Within HISS, V_O + 2 F near the amorphous SiO₂/amorphous InGaZnO₄ interface, model 2 (d_int = 1.8 Å (in a-SiO₂, from interface #2)) (remark: one site in one model; not checked against measurements) is found to have a −ΔE for the capture of 2 free F atoms, with q = 0 before and after capture of 9.94 eV, a total binding energy with respect to 2 isolated F atoms (positive = stable), Fermi level at the a-InGaZnO₄ valence band edge of 3.10 eV, an energy released on binding 2 free F atoms, for E_F at mid-gap of amorphous InGaZnO₄ of 6.65 eV and an E_b relative to 2 free F atoms (positive if bound), E_F at the CBM of a-InGaZnO₄ of 9.94 eV. V_O with 2 added F near the a-Al₂O₃/a-In₃GaZn₂O₈ interface (d_int = 0.4 Å (in a-Al₂O₃, from interface #1)) was studied in r2SCAN meta-GGA (remark: one site in one model; not checked against measurements), where its −ΔE for the capture of 2 free F atoms, with q = 0 before and after capture equals 11.96 eV.